Simulation summary

rhombohedral Ga2Co3Ge2 (R-3m, No. 166) by SOGGA => DOS near E_F (about ±0.2 eV) 0.296 states/eV per atom
rhombohedral ZnGeP2 (R3m, No. 160) by HSE06 => DOS near E_F (about ±0.2 eV) 0.019 states/eV per atom
TiW2TaSi4 (Pmm2) by PBEsol (remark: doubtful) => DOS near E_F (about ±0.2 eV) 0.424 states/eV per atom
NbMo3CN3 (P3m1), +0.8% biaxial strain in the (0001) plane by PBEsol => DOS near E_F (about ±0.2 eV) 0.339 states/eV per atom, energy relative to the unstrained structure 2.515 meV/atom, average in-plane stress (σ_xx + σ_yy)/2 (tensile > 0) 5.381 GPa
tetragonal AlFeGe (P4/nmm, No. 129) by vdW-DF3-opt1 => DOS near E_F (about ±0.2 eV) 0.613 states/eV per atom, polycrystalline shear modulus in the Voigt-Reuss-Hill approximation 80.38 GPa, modulus of elasticity (Hill average) 202.4 GPa, elastic stiffness c11 251.1 GPa, elastic stiffness c12 54.02 GPa, elastic stiffness c13 93.31 GPa
tetragonal Au5Ir3 (P4/mmm, No. 123), on the lattice of Ir3Rh5 by PBEsol => DOS near E_F (about ±0.2 eV) 1.038 states/eV per atom
monoclinic Mg2Ti5 (C2/m, No. 12), +2.25% uniaxial strain along [010] by PBEsol => DOS near E_F (about ±0.2 eV) 1.298 states/eV per atom, energy relative to the unstrained structure 1.353 meV/atom, tension-positive uniaxial stress 1.363 GPa
tetragonal AlFe7N2 (P4/mmm, No. 123), on the lattice of Fe7InN2 by PBEsol => DOS near E_F (about ±0.2 eV) 1.169 states/eV per atom, spin polarisation near the Fermi level -41.63 %, largest on-site spin moment 2.961 Bohr magnetons, MAE (positive for easy axis) -0.010 meV/atom, uniaxial magnetocrystalline anisotropy constant K_u (positive for easy axis) -0.151 MJ/m³, element-resolved orbital moment for the most magnetic element 0.051 Bohr magnetons
orthorhombic Al5NiPt2Co2 (Amm2, No. 38), +2.4% uniaxial strain along [010] by HSE06 => DOS near E_F (about ±0.2 eV) 0.286 states/eV per atom, spin polarisation near the Fermi level -10.75 %
MoRu4Al3 (P4/mmm) by PBEsol => DOS near E_F (about ±0.2 eV) 0.423 states/eV per atom, polycrystalline shear modulus in the Voigt-Reuss-Hill approximation 116.4 GPa, modulus of elasticity (Hill average) 301.5 GPa, elastic stiffness c11 407.7 GPa, elastic stiffness c12 163.4 GPa, elastic stiffness c13 162.8 GPa
orthorhombic GaY (Cmcm, No. 63), -1% uniaxial strain along [100] by LDA => DOS near E_F (about ±0.2 eV) 0.870 states/eV per atom, average Fermi velocity 2.915 10⁵ m/s
triclinic BiHfCa2O6 (P-1, No. 2), on the lattice of Ba2HfBiO6 by PBEsol => DOS near E_F (about ±0.2 eV) 0.335 states/eV per atom
W2Ru3Ni (Cm), +2.4% biaxial strain in the (100) plane, other dimensions held by HSE06 => DOS near E_F (about ±0.2 eV) 0.745 states/eV per atom, energy relative to the unstrained structure 29.64 meV/atom, average in-plane stress (σ_xx + σ_yy)/2 (tensile > 0) 13.56 GPa
orthorhombic MoTa4Zr (Amm2, No. 38), -1.5% biaxial strain in the (010) plane by SCAN+rVV10 => DOS near E_F (about ±0.2 eV) 1.303 states/eV per atom
hexagonal HgCaGe (P63/mmc, No. 194) by HSE06 => DOS near E_F (about ±0.2 eV) 0.085 states/eV per atom
rhombohedral AsS2 (R-3m, No. 166) by OFR2 => DOS near E_F (about ±0.2 eV) 0.549 states/eV per atom
monoclinic WTiZr2N4 (C2/m, No. 12), -1.5% biaxial strain in the (100) plane, other dimensions held by PBEsol => DOS near E_F (about ±0.2 eV) 0.338 states/eV per atom, energy relative to the unstrained structure 10.67 meV/atom, average in-plane stress (σ_xx + σ_yy)/2 (tensile > 0) -10.73 GPa
tetragonal Sc5P4S (I4/mmm, No. 139), at 6 GPa by HSE06 => DOS near E_F (about ±0.2 eV) 0.148 states/eV per atom
FeCoPtPd (Pmmm), on the lattice of FeCoPtNi by LDA => DOS near E_F (about ±0.2 eV) 0.718 states/eV per atom, average Fermi velocity 3.667 10⁵ m/s, spin polarisation near the Fermi level -29.17 %, largest on-site spin moment 2.729 Bohr magnetons, MAE (positive for easy axis) 0.760 meV/atom, uniaxial magnetocrystalline anisotropy constant K_u (positive for easy axis) 10.21 MJ/m³
trigonal SnSiTe3 (P-31m, No. 162), -0.75% biaxial strain in the (0001) plane by mTASK => DOS near E_F (about ±0.2 eV) 0.336 states/eV per atom
hexagonal In2Gd (P6/mmm, No. 191) by PBEsol => DOS near E_F (about ±0.2 eV) 0.668 states/eV per atom, average Fermi velocity 4.118 10⁵ m/s, spin polarisation near the Fermi level -43.84 %, largest on-site spin moment 6.830 Bohr magnetons
Pt3Al (Pm-3m), +2% biaxial strain in the (111) plane by HSEsol => DOS near E_F (about ±0.2 eV) 0.492 states/eV per atom, average Fermi velocity 5.422 10⁵ m/s
MgZnGe (P63/mmc) by OFR2 (remark: doubtful) => DOS near E_F (about ±0.2 eV) 0.136 states/eV per atom
MoTi4N5 (I4/mmm) by TM => DOS near E_F (about ±0.2 eV) 0.431 states/eV per atom